DFT results

Task: estimate the LDA result for Hf$_{2}$Ti$_{2}$BiSb in I4mm (remark: doubtful: it includes the strain energy of another functional's geometry).
Answer: formation energy -0.34 eV per atom